Calculated properties

[PBEsol on HSE06 geometries] wurtzite AlN, Be at the Al position next to Mg at the Al position (BeAl–MgAl), charge 0, spin 1, about C1 symmetry, nucleus: Al with 4 N at 1.87 to 1.90 Å, 1.89 Å from the atom with the most spin (remark: the isotropic part lacks core polarization): ²⁷Al Fermi contact coupling A_iso = -10.7 MHz, ²⁷Al anisotropic hyperfine constant b (A∥ = a + 2b) = 0.42 MHz